{"compound": "c-Si", "system": "point defect Ca_Si", "method": "r2SCAN", "local magnetic moment on the Ca atom in charge state -1, within its PAW sphere [μ_B]": 0.04}